[r2SCAN meta-GGA] Fe5Si2B (I4/mcm): largest atomic moment = 2.34 μB, magnetisation = 0.00 T, size of the spin polarisation at Fermi level = 0.00 %, lead of parallel spins over the best other order = -5 meV per magnetic atom
[r2SCAN meta-GGA] Γ phase (Fe4Zn9): largest atomic moment = 2.94 μB, magnetisation = 0.69 T, size of the spin polarisation at Fermi level = 9 %, lead of parallel spins over the best other order = 7 meV per magnetic atom
[HSE06 hybrid DFT] ZnMoO2 (C2/m, #12): largest atomic moment = 0.66 μB, magnetisation = 0.00 T
[r2SCAN meta-GGA] Y3Al2 (P42/mnm, #136): largest atomic moment = 0.12 μB, magnetisation = 0.00 T, lead of parallel spins over the best other order = -62 meV per magnetic atom